| Crystal | Functional | Remark | Cahill-Pohl minimum thermal conductivity at room temperature [W/m-K] | Cahill minimum lattice thermal conductivity κ_min at high temperature [W/m-K] | v_L [km/s] | v_T [km/s] |
|---|---|---|---|---|---|---|
| amorphous Al53Ba47 oxide | r²SCAN+rVV10 | a learned potential made the glass | 0.73 | 0.79 | 4.54 | 2.35 |